DFT results

We ran PET-MAD-S 1.6 (machine-learned potential) on magnesium polonide (space group F-43m, No. 216) and found that its bulk modulus is 31 GPa.